TlPa2Cl8 (P-1); r2SCAN+rVV10; Pa–Cl nearest-neighbor distance 2.77 Å; Tl–Cl nearest-neighbor distance 3.24 Å